Compound	Symmetry	Theory	Density [g/cm³]	Energy above competing phases [meV/atom]	Cohesive energy [eV/atom]	States at Fermi level [per eV per atom]
LaIr2P2	P4/nmm	r2SCAN	11.44	18	6.12	0.36